Calculated properties

| Crystal | Space group | Functional | Calculated bandgap [eV] |
|---|---|---|---|
| Ti3PbC2 | P63/mmc | HSE06 | 0.0 |
| IrCeLiH6 | F-43m | HSE06 | 0.0 |